Simulation summary

Compound & Space group & Case & Functional & Calculated band gap [eV] \\
\hline
rhombohedral AsP$_3$ & R3, #146 & - & HSE06 hybrid DFT & 1.71 \\
delafossite copper aluminum oxide (11-20) & R-3m, #166 & t$_{film}$ = 10.0 Å & r²SCAN+D3(BJ) & 1.95 \\
tetragonal intermetallic WPt$_8$ (001) & I4/mmm, #139 & t$_{film}$ = 7.8 Å & WC & 0.00 \\
orthorhombic CrISe & Pmmn, #59 & - & HSE06 hybrid DFT & 0.94 \\
trigonal intermetallic AuAg$_2$In (11-20) & P-3m1, #164 & t$_{film}$ = 9.1 Å & HSEsol & 0.00 \\
Sc3GaN4 & C2/m & - & HSE06 hybrid DFT & 1.64 \\
orthorhombic indium aluminum antimonide (In$_2$Al$_3$Sb$_5$) & Imm2, #44 & (010) surface, t$_{film}$ = 11.1 Å & HSE06 hybrid DFT & 1.16 \\
hexagonal cobalt germanide (Co$_5$Ge$_3$) & P6$_3$/mcm, #193 & (10-11) surface, t$_{film}$ = 3.7 Å & PBEsol+DMFT & 0.00 \\